Calculated properties

We ran HSE on ordered In0.8Al0.2As (R3m, rhombohedral) and found that its density is 5.232 g/cm³, its mean distance to the nearest neighbour is 2.583 Å, its lattice constant a is 4.258 Å, its lattice constant c is 52.19 Å and its mean distance from the As site to its 4 nearest neighbours is 2.609 Å.

When Al5Sb3Se3 (Pmm2, orthorhombic) is calculated with PET-MAD-S 1.6 (machine-learned potential), the shear modulus (Hill average) is 20.90 GPa, the Young's modulus (Hill average) is 52.62 GPa, the Poisson's ratio (Hill average) is 0.259, the longitudinal speed of sound in a polycrystal is 4.051 km/s, the transverse speed of sound in a polycrystal is 2.311 km/s and the elastic Debye temperature is 250.5 K.

We ran PBEsol+U on manganese niobate (MnNb2O6) (C2/m, monoclinic) and found that its hole mass (harmonic mean over directions) is 1.101 m_e and its largest spin moment on one atom is 4.653 μB.

When ScHfIr2 (Cmmm) is calculated with GGA-PBEsol, the formation energy is -0.9 eV per atom.

When Cd3Zn3S5Se (P3m1) is calculated with GGA-PBEsol, the volume is 22 Å³ per atom.

When SrMgNI (P-3m1, trigonal) is calculated with LDA, the calculated smallest direct gap is 1.046 eV.

We ran r²SCAN on Rb2Li2ThO4 (C2/m, monoclinic) and found that its density is 5.167 g/cm³, its mean distance to the nearest neighbour is 2.205 Å, its lattice constant a is 12.98 Å, its lattice constant b is 3.669 Å, its lattice constant c is 8.702 Å and its β of the conventional cell is 131.8 °.

When PdCuZn2 (P4/mmm, tetragonal) is calculated with PET-OMAD-S (machine-learned potential) (remark: doubtful: it relaxed to a cell whose proportions differ from the given one's by over 8%), the formation energy is -0.3 eV per atom.

We ran HSE on Ta3PtB4 (Pmmm) and found that its calculated band gap is 0.0 eV.

When TaNbPt2S6Se2 (Cm, monoclinic) (biaxially strained by -1.5% in the (001) plane) is calculated with rVV10 (remark: without LO-TO splitting), the highest zone-center phonon frequency is 387 cm⁻¹.

We ran GGA-PBEsol on D019 Mn3Sn (remark: without LO-TO splitting) and found that its highest zone-center phonon frequency is 289 cm⁻¹.

When YAgNiGe2 (I-4m2, tetragonal) is calculated with GGA-PBEsol (remark: without LO-TO splitting), the highest zone-center phonon frequency is 272 cm⁻¹.

We ran r²SCAN on Ta2CrMn (P4/mmm, tetragonal) and found that its density of states within about 0.2 eV of the Fermi level is 0.737 states/eV per atom and its mean Fermi velocity is 3.905 10⁵ m/s.

We ran vdW-DF3-opt1 on SrGa2Bi (P4/mmm, tetragonal) (keeping the SrSn2Bi lattice) and found that its lowest optical phonon at the zone centre (negative if imaginary) is -59.36 cm⁻¹.

When w-aluminum nitride (strained +1.5% in shear between [0001] and [1-100]) is calculated with r²SCANh, the calculated band gap is 5.7 eV. Experimentally, unstrained AlN (2H, P63mc) has a band gap of 6.2 eV (direct).

We ran rVV10 on Hf2SnSe6 (P-3m1, trigonal) (biaxially strained by +0.5% in the (0001) plane) and found that its calculated smallest direct gap is 0.938 eV.